DFT results

[HSE06 on r2SCAN geometries] Si3N4, lattice N atom given an initial recoil energy, β-Si3N4 structure, PKA off the threefold axes with 3 Si neighbors, 182-atom supercell, 0 K, recoil direction ~3° from [10-10] and 74° from the direction to a bonded neighbor, impact parameter 0.2 Å with the N atom 4.2 Å ahead, single trajectory, PKA energy 20.6 eV (remark: not checked against measurements): potential energy over the perfect crystal's (at the trajectory's highest frame) = 17.56 eV